DFT results

rock salt-type AlN:B (8.33% of cations), fully relaxed, single Al$_{44}$B$_{4}$N$_{48}$ SQS by HSE06 on r2SCAN+rVV10 geometries (remark: not checked against measurements) → valence-band maximum relative to that of the wurtzite phase, aligned at the anions 0.82 eV, E$_{CBM}$ − E$_{CBM}$(wurtzite), aligned at the anions -0.22 eV
vacancy of S in free-standing monolayer MoSSe (Janus 2H) by r2SCAN+rVV10 (remark: such values missed their lab check) → (1+/0) level relative to the valence band maximum -0.13 eV, (1+/0) level's depth below the conduction band minimum 1.80 eV, position of the +1/0 defect transition level relative to E$_{vac}$ -6.01 eV, (0/1-) level relative to the valence band maximum 1.51 eV, (0/1-) level's depth below the conduction band minimum 0.16 eV, position of the 0/-1 defect transition level relative to E$_{vac}$ -4.37 eV
CH$_{3}$C(CH$_{2}$)CH$_{3}$ adsorbed on the N termination of epsilon-TaN(10$\bar{1}$1) by detailed balance with unit sticking on optB88-vdW//rev-vdW-DF2 (remark: the same calculation in rev-vdW-DF2 missed its lab check on binding energies) → desorption rate constant at 200 °C, log10(k/s⁻¹) -1.7, desorption rate constant at 300 °C, log10(k/s⁻¹) 1.7, desorption rate constant at 400 °C, log10(k/s⁻¹) 4.1
gas-phase reaction Ta(CH3O)5 → TaH(CH3O)4 + HCHO by optB88-vdW//PBE0-D3(BJ) (remark: not checked against measurements) → enthalpy of reaction at 298 K 206.1 kJ mol⁻¹
free-standing (100) slab of nonpolar orthorhombic (Pbcn) HfO$_{2}$ with 6 cation layers, top and bottom surfaces each with 1 H$_{2}$O added per 30 Å², Miller indices of the 4.9 × 5.7 × 5.2 Å cell by r2SCAN+rVV10 (remark: not checked against measurements) → E − E$_{ref}$ (ref.: bulk monoclinic P21/c with isolated H$_{2}$O at 0 K) 463.7 meV per cation, E(parent bulk) − E(monoclinic P21/c bulk) 120.4 meV per cation
Si$_{40}$C$_{44}$H$_{60}$ model of a-SiC:H at 42 at% H, reaction Si-H + HF → Si-F + H2 of one molecule with one Si-H bond, one typical site, r(Si–H) = 1.49 Å, CN of attacked Si = 2 H + 2 C, CN of leaving H = 1 Si by PBE0-D3(BJ) on r2SCAN+rVV10 geometries (remark: the same calculation in r2SCAN+rVV10 missed its lab check on reaction energies; the glass is a bond-switching model) → reaction energy (relative to the gas-phase molecule and pristine glass, by-product in the gas phase, negative if exothermic) -1.10 eV
slab of Si(111) whose top-layer atoms are each capped with one H, etch step (*Si)3Si• + Cl2(g) → (*Si)3SiCl + Cl(g) (the dangling bond taking Cl from Cl2), cell area 1.15 nm² by rev-vdW-DF2//r2SCAN+rVV10 (remark: not checked against measurements; without the halogen atom's spin-orbit coupling) → reactant adsorption energy (negative if bound) -0.29 eV
non-crystalline InGaZnO$_{4}$ formed by cooling at 3 kelvin per picosecond, Ga atom (bonded to 4 O at 1.81 to 1.85 Å), melt-quench model no. 4, without defects by HSE06 on r2SCAN geometries (remark: such values missed their lab check; a learned potential made the glass) → ⁷¹Ga C_Q 28.3 MHz
ZB AlN containing 25% calcium and 25% hafnium (cation basis), fully relaxed, single Al$_{24}$Ca$_{12}$Hf$_{12}$N$_{48}$ SQS by r2SCAN+rVV10 (remark: not checked against measurements) → a-axis lattice constant 4.716 angstrom
W on Se's site in free-standing monolayer 2H-WSe2 by r2SCAN+rVV10 + SOC (remark: such values missed their lab check) → (2+/1+) level relative to the valence band maximum -0.76 eV, (2+/1+) level's depth below the conduction band minimum 2.17 eV, position of the +2/+1 defect transition level relative to E$_{vac}$ -5.85 eV, (1+/0) level relative to the valence band maximum 0.32 eV, (1+/0) level's depth below the conduction band minimum 1.09 eV, position of the +1/0 defect transition level relative to E$_{vac}$ -4.77 eV
SiC (F-43m), Lomer edge dislocation, Burgers vector 1/2⟨110⟩, line along ⟨110⟩, glide plane (001), core structure: 5/7 ring, dipole array with cores 15 Å apart by dielectric-dependent r2SCAN hybrid on r2SCAN geometries (remark: not checked against measurements; the crystal between the cell's cores is strongly sheared) → E$_{core}$ + E$_{el}$ per unit length, mean of C and Si cores 2.570 eV/Å
one chromium atom on free-standing monolayer 1H-MoS$_{2}$ with oxygen in place of one sulfur of the upper face, adsorbed from below by r2SCAN+rVV10 → electrons lost by Cr according to Bader charge analysis 0.78 e, m$_{Hirshfeld}$(Cr) 4.55 μB, total magnetic moment 6 μB, shortest Cr–S interatomic distance 2.40 angstrom, shortest Cr–Mo interatomic distance 3.09 angstrom
the gas-phase reaction MgEt2 + H2O → MgEt(OH) + C2H6 by r2SCAN-D4//PBE0-D3(BJ) (remark: not checked against measurements) → enthalpy of reaction at 298 K -158.9 kJ mol⁻¹
gas-phase dissociative ionization e⁻ + GeMeBr3 → GeMeBr2⁺ + Br + 2 e⁻ by B2GP-PLYP-D3(BJ)//ωB97X-D3(BJ) (remark: not checked against measurements) → thermodynamic threshold (T = 0 K) 10.79 eV
wurtzite-structure GaN with 16.7% of its cation sites occupied by La, ε = -1% (biaxial), (0001) film, Ga$_{40}$La$_{8}$N$_{48}$ SQS supercell, collective wurtzite-to-wurtzite inversion via the layered-hexagonal geometry by DFT (PBEsol) (remark: the same calculation in r2SCAN+rVV10 missed its lab check; real films switch at far lower fields) → intrinsic coercive field from the maximum slope of the switching path, forward 43.7 MV/cm, E$_{c}$,int from the path's maximum slope, backward direction 43.0 MV/cm
W(110) (clean surface), reaction Mo(NtBu)2(NMe2)2 → Mo(NtBu)2(NMe2)* + NMe2* (Mo(NtBu)2(NMe2)2 = bis(tert-butylimido)bis(dimethylamido)molybdenum) at a full inhibitor layer of butylphosphonic acid (bound by BuPO3H2 → PC4H10O3* + ½ H2; 5.4 per nm²), less one molecule per cell,, surface cell area 1.48 nm² by rev-vdW-DF2//r2SCAN+rVV10 (remark: not checked against measurements; from a constrained structure, not a true saddle; its electronic state is in doubt; the inhibitors move aside, over an unknown barrier; the reference layer relaxed to a lower form) → saddle-point energy relative to the isolated reactants 9.25 eV, E$_{a}$ from the adsorbed state 9.85 eV, ΔE$_{TS}$, inhibited minus uninhibited surface, each at its best site 14.00 eV
epitaxial Ru strained to the in-plane lattice of Ir(110) by r2SCAN+rVV10 → misfit strain ε$_{m}$, fcc (110) reference at equal volume per atom (tensile positive) 1.7 %
gaseous P(iPr)Cl2, name: dichloro(isopropyl)phosphine by ωB97X-D3(BJ) → P(center)–C(ligand) distance 1.842 angstrom, P(center)–Cl(ligand) distance 2.057 angstrom, angle between the P–C and P–Cl bonds 100 °, Cl–P–Cl angle 101 °
F_O in amorphous In-Ga-Zn-O (In:Ga:Zn = 2:2:1), at an O site originally bonded to In at 2.12 Å, Zn at 2.13 Å, In at 2.19 Å, In at 2.25 Å, Fermi level at the conduction band minimum, against ½F2 and ½O2 by HISS (remark: a learned potential made the glass; not checked against measurements; one site in one model) → E$_{f}$ (q = +1) -1.19 eV
tetragonal Ti$_{2}$N (P4$_{2}$/mnm, No. 136), migration of the Au interstitial by r2SCAN meta-GGA → local magnetic moment on Au in the transition state 0.0 μB, relaxation volume at the saddle point 17.9 Å3, shortest Au–Ti separation in the transition-state geometry 2.32 angstrom, shortest Au–N separation in the transition-state geometry 2.61 angstrom
gas-phase reaction SnMe3(NEtMe) → SnMe3(NHMe) + C2H4 by ωB97M-V//PBE0-D3(BJ) (remark: not checked against measurements) → H$_{TS}$ − H$_{reactants}$ at 298 K, single step 250.6 kJ mol⁻¹, ΔG‡ (298 K, 1 bar), one step 248 kJ mol⁻¹, ΔG‡ (500 K, 1 bar), one step 248 kJ mol⁻¹, ΔG‡ (700 K, 1 bar), one step 248 kJ mol⁻¹
5-layer stack of BN in Ab Ca Ab Ca Ac stacking, sites labeled bottom to top, uppercase for anions and lowercase for cations by HSE06 on r2SCAN+rVV10 geometries (remark: not checked against measurements) → theoretical band-gap energy 5.65 eV
bare Mo(110), O atom (in C5O5W; bonded to C, and to 3 Mo of the surface) of the adsorbed product of the step W(CO)6 → W(CO)5* + CO*, coverage 0.89 per nm² by PBEsol ΔSCF on r2SCAN+rVV10 geometries (remark: its lab check passed, but had no case like this; the product may have lower forms) → O 1s XPS peak position on a Fermi-referenced binding-energy scale calibrated with one measured line 531.96 eV
perovskite-phase CaTiO$_{3}$ with Nb occupying 1 of the Ti sites and N occupying 1 of the O sites in 8 formula units, most stable configuration found, fully relaxed, P1 symmetry, pseudocubic a ≤ b ≤ c, clamped single-domain values at 0 K by DFT-LDA (remark: the same calculation in r2SCAN+rVV10 missed its lab check; functionals disagree on how polar it is; the cell is polar, so this may be a frozen ferroelectric's response; r2SCAN+rVV10 overestimates undoped CaTiO3's permittivity) → large-signal ε$_{r}$ (E ∥ a, ±1 MV/cm) 127, polarization change ΔP along a under 1 MV/cm applied in the dielectrically stiffer sense 9.25 μC/cm2, stored energy density ∫E dP from 0 to 1 MV/cm along a, in the stiffer sense 4.17 J/cm³, field-induced polarization along a at 1 MV/cm (softer sense) 13.05 μC/cm2, dielectric energy density under 1 MV/cm applied in the more polarizable sense along a 6.41 J/cm³